Calculated properties

With transition-state theory on r2SCAN+rVV10 with PBEsol's prefactor, we obtain for isolated Ag(ads) at step B (triangular microfacet) of Ru(0001) (remark: this method missed its lab check on barriers; the slab's magnetism may be an artefact; only a scale, as the barrier is under 3 kT) an intralayer hop rate per path on the terrace, 25 °C of 6e+10 s⁻¹, an intralayer hop rate per path on the terrace, 100 °C of 1.1e+11 s⁻¹, an intralayer hop rate per path on the terrace, 250 °C of 2.2e+11 s⁻¹ and an intralayer hop rate per path on the terrace, 400 °C of 3.2e+11 s⁻¹. With HSE06, we obtain for interstitial H near the HfO$_2$/GaAs(110) interface (0.2 Å into the GaAs from interface 2, the lower (110) face of GaAs against HfO2, bonded to 1 O at charge +1, bonded to 2 Hf at charge -1) (remark: one site in one model) a spin-only total magnetic moment of the supercell, charge state 0 of 1 μ_B, a shortest bond distance from the H atom, to a neighbouring As, charge state 0 of 1.915 Å, an IAO partial charge on H (charge state 0) of -0.14 e and a Hirshfeld spin population of the most spin-polarized atom, As, charge state 0 of 0.26 μ_B. Calculations on an interstitial P atom in zircon (ZrSiO$_4$) (μ$_i$ = μ$_i$(pure element) for every species) with HSE06 (remark: a lower state may be missing; not checked against measurements) yield a formation energy (E$_F$ = E$_g$/2) of 5.05 eV, an energetically most favorable charge state, Fermi level halfway between VBM and CBM of 3 e, a formation energy in the +3 charge state with the Fermi level at the valence band maximum of -4.64 eV, a formation energy in the +1 charge state with the Fermi level at the valence band maximum of 3.27 eV, a formation energy in the -1 charge state with the Fermi level at the valence band maximum of 11.26 eV and a formation energy in the -3 charge state with the Fermi level at the valence band maximum of 21.61 eV. Calculations on a P-for-In substitution in cubic Al$_3$InAs$_4$ (space group P$\bar{4}$3m) (alloy with ordered site occupancies) with HSE06 yield an E$_{ZPL}$ (hole capture, initial charge 0) of 1.24 eV, a reorganization energy for hole capture by the q = 0 defect of 0.17 eV, a mean phonon energy ħω for hole capture at q = 0 of 33 meV, a Huang–Rhys factor S (lower bound, hole capture, q = 0) of 5.3, a classical NMP hole-capture barrier (initial charge state 0) of 1.65 eV and a peak emission energy E$_{em}$ for hole capture at charge 0 (if radiative) of 1.07 eV.